Computed values

Within HSE, CuInTe2 in I-42d, #122 ((001) in-plane biaxial strain of +2%, no out-of-plane cell relaxation) is found to have an average nearest-neighbor distance of 2.701 Å, a shortest Cu nearest-neighbour distance of 2.654 Å and a longest center-to-vertex distance in the Cu coordination polyhedron of 2.654 Å.

Within r²SCAN, a two-dimensional crystal of CdPb5O6 is found to have an average nearest-neighbor distance of 2.251 Å, a geometric thickness (center to center of the outermost atoms) of 2.484 Å, a cell parameter a of 4.260 Å, a lattice constant b of 11.50 Å and an avg. NN distance at the Pb site (4 neighbors) of 2.334 Å.

Within GGA-PBEsol, RuIrCuZn in F-43m, #216 (cell parameters taken from FeIrCuZn) is found to have an average nearest-neighbor distance of 2.545 Å and an avg. NN distance at the Ru site (8 neighbors) of 2.545 Å.

Within r²SCAN, CuInSn2O6 in R3 (+2% uniaxial strain along [11-20], other dimensions held) is found to have an average nearest-neighbor distance of 2.059 Å, a shortest In nearest-neighbour distance of 2.148 Å and a longest center-to-vertex distance in the In coordination polyhedron of 2.314 Å.

BaCrMoO6 in Cm, #8 (cell parameters taken from CaCrMoO6) was studied in GGA-PBEsol, where its average nearest-neighbor distance equals 1.831 Å and its avg. NN distance at the Ba site (6 neighbors) equals 2.572 Å.

Within r²SCAN, CrIr3 in Pm-3m, #221 (under uniaxial strain of +1.5% in the [111] direction, other dimensions fixed) is found to have an average nearest-neighbor distance of 2.691 Å, a shortest Ir nearest-neighbour distance of 2.691 Å and a longest center-to-vertex distance in the Ir coordination polyhedron of 2.718 Å.

Within r²SCAN, FeTi2Si2 in Immm, #71 ([001], [010] shear strain component = +1.5%) is found to have an average nearest-neighbor distance of 2.375 Å, a shortest Si nearest-neighbour distance of 2.234 Å and a longest center-to-vertex distance in the Si coordination polyhedron of 2.676 Å.

Rh2O3(II)-type Fe2O3 in Pbcn, #60 ((100) in-plane biaxial strain of -2.25%, no out-of-plane cell relaxation) was studied in r²SCAN, where its average nearest-neighbor distance equals 1.949 Å, its shortest Fe nearest-neighbour distance equals 1.949 Å and its longest center-to-vertex distance in the Fe coordination polyhedron equals 2.173 Å.

Sr2AuCuP2 in P-6m2, #187 (cell parameters taken from Sr2NiCuP2) was studied in r²SCAN, where its average nearest-neighbor distance equals 2.582 Å and its avg. NN distance at the Au site (3 neighbors) equals 2.304 Å.

Within r²SCAN, NaLi2MoO4 in I-42m (on the lattice of NaLi2CrO4) is found to have an average nearest-neighbor distance of 1.914 Å and an avg. NN distance at the Mo site (4 neighbors) of 1.836 Å.

Within HSE, alpha-WSnO4 ([010], [001] shear strain component = +1.2%) is found to have an average nearest-neighbor distance of 1.889 Å, a shortest W nearest-neighbour distance of 1.793 Å and a longest center-to-vertex distance in the W coordination polyhedron of 2.147 Å.

Within HSE06+D3, C2HgN2Se2 in P2_1/c, #14 (under uniaxial strain of -3% in the [010] direction, other dimensions fixed) is found to have an average nearest-neighbor distance of 1.540 Å, a shortest Se nearest-neighbour distance of 1.820 Å and a longest center-to-vertex distance in the Se coordination polyhedron of 1.820 Å.

Fe3Se4 in C2/m, #12 (under uniaxial strain of -3% in the [100] direction, other dimensions fixed) was studied in GGA-PBEsol, where its average nearest-neighbor distance equals 2.327 Å, its shortest Fe nearest-neighbour distance equals 2.302 Å and its longest center-to-vertex distance in the Fe coordination polyhedron equals 2.998 Å.

Within r²SCAN+rVV10, PdTe2O6F2 in P-3, #147 (remark: doubtful: two programs disagree under rev-vdW-DF2) is found to have an average nearest-neighbor distance of 1.979 Å and an avg. NN distance at the Pd site (6 neighbors) of 2.020 Å.

SrMg4O5 in C2/m, #12 ((001) in-plane biaxial strain of +4.5%, no out-of-plane cell relaxation) was studied in r²SCAN, where its average nearest-neighbor distance equals 2.119 Å, its shortest Sr nearest-neighbour distance equals 2.484 Å and its longest center-to-vertex distance in the Sr coordination polyhedron equals 2.607 Å.

Within GGA-PBEsol, TaRh2Co in Ama2, #40 (cell parameters taken from WRh2Co) is found to have an average nearest-neighbor distance of 2.581 Å and an avg. NN distance at the Ta site (12 neighbors) of 2.656 Å.

Within GGA-PBEsol, ordered SrSe0.25Te0.75 in Cmmm, #65 (cell parameters taken from Ca4SeTe3) is found to have an average nearest-neighbor distance of 3.064 Å and an avg. NN distance at the Sr site (6 neighbors) of 3.100 Å.

Ag5SbO4S in P4/nmm, #129 (cell parameters taken from Ag5SbO4Se) was studied in r²SCAN, where its average nearest-neighbor distance equals 2.165 Å and its avg. NN distance at the S site (4 neighbors) equals 2.453 Å.

Within r²SCAN, CoNiPd4 in Amm2, #38 (cell parameters taken from IrNiPd4) is found to have an average nearest-neighbor distance of 2.662 Å and an avg. NN distance at the Co site (12 neighbors) of 2.728 Å.

Within GGA-PBEsol, CsDyO2 in R-3m, #166 (cell parameters taken from RbDyO2) is found to have an average nearest-neighbor distance of 2.441 Å and an avg. NN distance at the Cs site (6 neighbors) of 2.921 Å.

YSi2 in I4_1/amd, #141 (cell parameters taken from USi2) was studied in r²SCAN, where its average nearest-neighbor distance equals 2.506 Å and its avg. NN distance at the Y site (12 neighbors) equals 2.996 Å.

orthorhombic NiSi in Pnma, #62 ([001], [010] shear strain component = +4.5%) was studied in r²SCAN, where its average nearest-neighbor distance equals 2.264 Å, its shortest Ni nearest-neighbour distance equals 2.264 Å and its longest center-to-vertex distance in the Ni coordination polyhedron equals 2.770 Å.

orthorhombic inverse perovskite Sr3SiO ((001) in-plane biaxial strain of +2.4%, no out-of-plane cell relaxation) was studied in r²SCAN, where its average nearest-neighbor distance equals 2.724 Å, its shortest Si nearest-neighbour distance equals 3.221 Å and its longest center-to-vertex distance in the Si coordination polyhedron equals 3.598 Å.

corundum-type In2O3 in R-3c, #167 ([1-100], [11-20] shear strain component = +2.25%) was studied in HSE, where its average nearest-neighbor distance equals 2.122 Å, its shortest O nearest-neighbour distance equals 2.119 Å and its longest center-to-vertex distance in the O coordination polyhedron equals 2.272 Å.

Pb2Sn2CdS5 in R3m, #160 (cell parameters taken from Pb2Sn2ZnS5) was studied in GGA-PBEsol, where its average nearest-neighbor distance equals 2.807 Å and its avg. NN distance at the Cd site (6 neighbors) equals 2.715 Å.

CsKCu2C4 in P4/mmm, #123 ((001) in-plane biaxial strain of +1.5%, no out-of-plane cell relaxation) was studied in HSE, where its average nearest-neighbor distance equals 1.932 Å, its shortest Cs nearest-neighbour distance equals 3.386 Å and its longest center-to-vertex distance in the Cs coordination polyhedron equals 3.387 Å.

Within GGA-PBEsol, Ni3Cd in Pmm2, #25 is found to have an average nearest-neighbor distance of 2.487 Å, a cell parameter a of 2.649 Å, a lattice constant b of 4.184 Å, a unit-cell parameter c of 4.517 Å and an avg. NN distance at the Cd site (12 neighbors) of 2.631 Å.

Within r²SCAN, BaMg2LaFe in P4/mmm, #123 ((001) in-plane biaxial strain of +2%, no out-of-plane cell relaxation) is found to have an average nearest-neighbor distance of 2.812 Å, a shortest Fe nearest-neighbour distance of 2.441 Å and a longest center-to-vertex distance in the Fe coordination polyhedron of 2.750 Å.

ordered ZnAs0.75P1.25 in P1, #1 (cell parameters taken from Cd4As3P5) was studied in HSE, where its average nearest-neighbor distance equals 2.376 Å and its avg. NN distance at the Zn site (4 neighbors) equals 2.585 Å.

Rb2NaBi in P6_3/mmc, #194 (cell parameters taken from K2NaBi) was studied in HSE, where its average nearest-neighbor distance equals 3.510 Å and its avg. NN distance at the Rb site (11 neighbors) equals 3.787 Å.

ordered MnSe0.5Te0.5 in P3m1, #156 (cell parameters taken from Cd2SeTe) was studied in HSE, where its average nearest-neighbor distance equals 2.698 Å and its avg. NN distance at the Mn site (4 neighbors) equals 2.755 Å.

A two-dimensional crystal of PbFCl was studied in HSE, where its average nearest-neighbor distance equals 2.705 Å, its geometric thickness (center to center of the outermost atoms) equals 5.389 Å, its cell parameter a equals 4.010 Å and its avg. NN distance at the Cl site (8 neighbors) equals 3.211 Å.